monoclinic Ga₄Al₃N₇ (space group Cm, #8), substitutional Mn on the Al site (site 2 of 3), 11.1% Mn-doped
functional: PBEsol
net spin moment of the cell: 4 μB
largest spin moment on one atom: 3.096 μB